Q: What does DFT (PBE) give for a neutral vanadium-site vacancy (v<sub>V</sub>) (3-fold site) in VTa<sub>2</sub>N<sub>3</sub> (space group P3) (simulation box of 36 atoms)?
A: The DOS within ~0.4 eV of E<sub>F</sub> is 0.259 states/eV per atom.